First-principles data

Task: estimate the r²SCAN result for the (11-20) surface of ScCuGe [P-62m].
Answer: surface energy 1.7 J/m2

Task: estimate the r²SCAN result for the (010) surface of RbInO2 [Pna21].
Answer: surface energy 0.9 J/m2

Q: What does r2SCAN+rVV10 give for the (311) surface plane of K2TiS3 [Cmcm, #63]?
A: The surface energy is 0.3 J/m2.

Q: What does r²SCAN give for the (101) surface plane of GeSb7 [Pm, #6]?
A: The surface energy is 0.2 J/m2.

Q: What does r2SCAN+rVV10 give for the (10-12) surface of Ga6Te5Se [P-62m]?
A: The surface energy is 0.6 J/m2.

Task: estimate the r²SCAN result for the (001) surface plane of CrSi11O25 [C2, #5] (spin polarization neglected) (remark: may be polar).
Answer: surface energy 2.0 J/m2

Task: estimate the r²SCAN result for the (110) surface plane of YAc8Sc7O24 [P-1, #2].
Answer: surface energy 1.2 J/m2

Q: What does r2SCAN+U+rVV10 give for the (001) surface plane of Fe2Cr4O15 [P1, #1] (remark: perhaps lowered by a distortion)?
A: The surface energy is 0.4 J/m2.

Task: estimate the r2SCAN+rVV10 result for the (111) surface plane of Hg3Cd8MoAsTe8Se3 [P1, #1].
Answer: surface energy 0.3 J/m2

Q: What does r²SCAN give for the (010) surface plane of ZrAs2O7 [P-1, #2]?
A: The surface energy is 0.5 J/m2.

Task: estimate the r²SCAN result for the (111) surface of Ta3NbSi2 [Cmmm].
Answer: surface energy 2.7 J/m2

Q: What does r²SCAN give for the (010) surface plane of TiTa2CO2 [Amm2, #38]?
A: The surface energy is 2.1 J/m2.

Q: What does r²SCAN give for the (111) surface plane of Nb8O [Fmmm, #69]?
A: The surface energy is 2.4 J/m2.

Q: What does r²SCAN give for the (010) surface plane of PdPt2Cu [Cmmm, #65]?
A: The surface energy is 1.9 J/m2.

Task: estimate the r²SCAN result for the (100) surface plane of HgPb3 [Pm-3m, #221].
Answer: surface energy 0.4 J/m2

Q: What does r²SCAN give for the (100) surface of Ti7O6N2 [Fm-3m]?
A: The surface energy is 1.2 J/m2.